α-AlF3(01-12) at its sixfold site, top Al atom (originally bonded to 6 F) carrying 1 NMe3, 1.92 nm² cell by r2SCAN+rVV10 (remark: a state may be metastable) → Bader charge of the Al atom 2.64 e, net Bader charge of all ligands 0.09 e, displacement of the Al atom toward the vacuum 0.00 Å, shortest bond length between the Al atom and the surface 1.74 Å, residual coordination number of the Al atom to the surface 5